SnZnTe₂ (P4mm) was studied in MS2, where its calculated E_gap equals 0.00 eV. Within PET-MAD-S 1.6 (machine-learned potential), B₃N₂As (Imm2) is found to have a mean atomic volume of 8.1 A^3/atom. Within vdW-DF-C09, 2H-CuAlO₂ (P6₃/mmc) (+2% biaxial strain in the (0001) plane) is found to have a calculated E_g (direct) of 2.686 eV. Fe₇Co (P2/m) (-2% uniaxial strain along [010]) was studied in PBEsol, where its length of lattice vector a equals 2.431 angstrom, its unit cell dimension b equals 3.870 angstrom, its lattice parameter c equals 9.237 angstrom, its theoretical density equals 8.623 g/cm^3, its mean distance to the closest neighbouring atom equals 2.394 angstrom and its shortest center-to-vertex distance in the Co coordination polyhedron equals 2.394 angstrom. A two-dimensional structure of CdBiS₂Cl was studied in PBEsol, where its ionization energy equals 5.91 eV. W₄S₇Se (Pm) (-2.4% biaxial strain in the (001) plane, other dimensions held) was studied in GFN1-xTB (tight binding), where its energy difference ΔE with respect to the unstrained lattice equals 15.51 meV/atom and its avg. in-plane stress (+ = tension) equals -6.321 GPa. Within LDA, CuSn₂ (Cmmm) is found to have a calculated E_gap of 0.00 eV. A sheet of ReMoO6 was studied in PBEsol, where its DOS near E_F (about ±0.2 eV) equals 0.212 states/eV per atom. Within AM05, Sr₂MnBiO₆ (Fm3̄m) is found to have a net spin moment of 0.34 Bohr magnetons per atom. Within PBEsol, Li₆LaYBi₄ (P2/m) is found to have a calculated E_gap of 0.00 eV. Li₂CaSiO₄ (P3₁21) (-1.2% uniaxial strain along [0001]) was studied in HSE06@PBE, where its calculated E_g (direct) equals 6.923 eV. Within LDA, NaBrF (I4/mmm) (remark: without LO-TO splitting) is found to have a highest-frequency Γ mode without LO–TO splitting of 365 1/cm.